Simulation summary

Task: estimate the optB88-vdW//rev-vdW-DF2 result for the CHCHCCCH adsorbate on the Co/Si-terminated CoSi(100) facet (remark: the same calculation in rev-vdW-DF2 missed its lab check).
Answer: reaction energy of formation from gaseous CH4 and gaseous H2 6.37 eV

Q: What does r2SCAN meta-GGA give for a Si monovacancy (V_Si) in ZrSi (space group Cmcm, orthorhombic) (remark: not checked against measurements)?
A: The migration volume for diffusion along [100] is 12.1 Å^3, the attempt frequency for hops along the a axis (Vineyard theory) is 11 THz and the magnitude of the imaginary frequency at the saddle point for migration along a is 4.5 THz.

Q: What does ωB97M-V//r2SCAN+rVV10 give for the ligand transfer F* + AlCl(CH3)2 → Cl* + AlF(CH3)2, which hands Cl to a top Zr atom (originally bonded to 6 F) on β-ZrF4 (100) facet (1.54 nm^2 surface supercell) (remark: r2SCAN+rVV10 missed its lab check on barriers; a higher saddle may lie on the way; a lower path may exist)?
A: The activation barrier relative to the adsorbed state is 0.28 eV, the TS energy relative to separated reactants is -1.46 eV, the reverse activation energy from the adsorbed products is 0.22 eV and the overall activation energy with desorption included, taken as the largest climb from any state to a later one is 1.80 eV.

Task: estimate the HSE06 on r2SCAN geometries result for an O atom (neighbours Zn at 2.10 Å (which has 4 O), In at 2.15 Å (5 O), In at 2.16 Å (3 O), In at 2.36 Å (6 O); 2.87 Å from the defect) at an O vacancy (charge +1; the missing O was bonded to 2 In and 1 Zn; nearest metals In at 2.0 Å, In at 2.5 Å, Zn at 2.7 Å, Ga at 3.3 Å and In at 3.6 Å) in low-density amorphous structure of InGaZnO4 at 4.75 grams per cubic centimetre (remark: a learned potential made the glass; this form is never the stable one in HSE06).
Answer: Ns↑ − Ns↓ in the atom's PAW sphere 0.007 electrons and p component of the local spin magnetization in the PAW sphere 0.069 electrons

Q: What does r2SCAN meta-GGA give for an O vacancy near the interface of amorphous HfO2 on amorphous SiO2 (2.0 Å into the amorphous HfO2 from interface 1, total charge 0, reaction: among the atoms of the O vacancy + H2, a step that breaks Hf-H, Hf-O, Hf-H, Hf-O, Hf-O and Hf-H and forms Hf-O, Hf-H, Hf-O, Hf-O, Hf-O, Hf-O, Hf-H, Hf-H and O-Si) (remark: one path at one site in one model; may include a change elsewhere in the stack; the start was held apart, and is no minimum; the start differs between HSE06 and r2SCAN; not checked against measurements)?
A: The energy of the final state relative to the initial state is -1.16 eV.

Q: What does ωB97M-V//ωB97X-D3(BJ) give for the gas-phase dissociative electron attachment e⁻ + GeH2Et → GeHEt⁻ + H (remark: not checked against measurements)?
A: The reaction threshold energy from thermochemistry at 0 K is 1.56 eV.

Task: estimate the RPBE//r2SCAN+rVV10 result for the etch step *Hf + *NH2 + HF(g) + H2O(g) → *Hf-F + H2O(g) + NH3(g) (HF turning NH2 into NH3, with H2O as the proton's relay) on aminated monoclinic HfO2(001), with 3.8 bridging NH2 and 3.8 bridging OH per nm² (1.06 nm² cell) (remark: not checked against measurements; the surface is metastable, as it has a lower form).
Answer: activation barrier relative to the adsorbed state 0.06 eV, TS energy relative to separated reactants -0.16 eV and reverse activation energy from the adsorbed products 1.21 eV

Task: estimate the ωB97M-V/C-PCM//B3LYP-D4 result for the aqueous cleavage of the Si-Si bond of SiH2-SiH2 in the ring SiH2(SiH2)3 (a cluster model of amorphous silicon) by HF (plus 3 explicit H2O, etchant conc. 1 M, proceeding associatively) (remark: this method missed its lab check; the change with temperature is unreliable).
Answer: log10 of the reaction rate per bond in 1/s from the Eyring equation at 80 °C with 1 M etchant -1.3

Task: estimate the PBEsol ΔSCF on r2SCAN+rVV10 geometries result for an Al atom (in C2H6Al; bonded to 2 C, and to 3 Rh of the surface) of reacted AlHMe2 (split into C2H6Al (on Rh) and H (on Rh)) on clean Rh(111) (surface concentration Γ = 1.01 nm⁻²) (remark: not checked against measurements; other products may be lower).
Answer: core-level Al 2p3/2 binding-energy shift (relative to Al bonded to H and 2 C in gaseous AlHMe2, after adding the adsorbate-free surface's work function) -2.07 eV

Q: What does r2SCAN+rVV10 give for the etch step (*NH)2(*O)Si(OH) + HCl(g) → (*NH)(*O)SiCl(OH) + *NH2 (HCl breaking the Si-N back bond) on NH2/OH/NH-terminated a-Si2N2O (1.7, 3.4 and 3.4 groups/nm², respectively) (Si site with initial bond lengths Si-O 1.62, 1.66 Å and Si-N 1.70, 1.73 Å, breaking the 1.73 Å bond, 1.18 nm² cell) (remark: its edge-sharing tetrahedra may be unusually reactive; one patch of a glass that a learned potential made; one site of one small amorphous model; the surface is metastable, as it has a lower form)?
A: The equilibrium length of the product's new Si-Cl bond is 2.08 Å and the equilibrium length of the product's new N-H bond is 1.01 Å.

Q: What does RPBE//r2SCAN+rVV10 give for the reaction C3H8(g) → CH(CH3)2* + H* (dissociative adsorption; CH(CH3)2 goes to the Si atom and H to the C atom) at an atom of a step's edge and a top atom bonded to it (bare C and bare Si) on 4H-SiC(0001) with single-bilayer steps and hydrogen passivation everywhere but the reaction site (periodic surface cell, 2.62 nm²) (remark: r2SCAN+rVV10 missed its lab check on barriers)?
A: The activation barrier relative to the adsorbed state is 1.43 eV, the transition state energy with respect to the isolated reactants is 1.60 eV, the reverse activation energy is 3.34 eV and the overall energy barrier (largest rise from any state to a later one) is 1.60 eV.

Q: What does ωB97M-V//ωB97X-D3(BJ) give for the dissociation of gaseous Te(CF3)Cl⁻ into TeCl and CF3⁻ (remark: not checked against measurements)?
A: The D(0 K) is 2.30 eV.

Task: estimate the rev-vdW-DF2//r2SCAN+rVV10 result for EtNH2 adsorbed on β-Si3N4(0001) with 6.0 NH2 and 6.0 NH per nm² (coverage 0.67 per nm², intact) (remark: not checked against measurements).
Answer: ΔE_ads (negative means binding) -0.34 eV

Task: estimate the HSE06 at r2SCAN's lattice result for the H-In pair (H_i–In_Ga) in β-Ga2O3 (space group C2/m, monoclinic) (q = +1, 6-coordinate Ga site, point group C1).
Answer: d(H–O) at the defect (80-atom host supercell, 1 k-point) 0.989 Å and H···O distance from the defect's H to the nearest acceptor it faces (80-site supercell, single k-point) 1.764 Å

Q: What does PBE0-D3(BJ) give for the gas-phase reaction Hf(OMe)4(py) → Hf(OMe)4 + pyridine (py: pyridine) (remark: not checked against measurements)?
A: The bond dissociation enthalpy at 298 K is 61.1 kJ/mol and the entropy change of the reaction at 298 K and 1 bar is 164 J/(mol K).

Q: What does optB88-vdW//rev-vdW-DF2 give for the splitting of a C6 chain into CCCC and C2 (all adsorbed) on the (211) face of iridium (chain-C6: a chain of bare carbon atoms) (remark: the same calculation in rev-vdW-DF2 missed its lab check)?
A: The activation energy from the adsorbed reactant is 0.99 eV.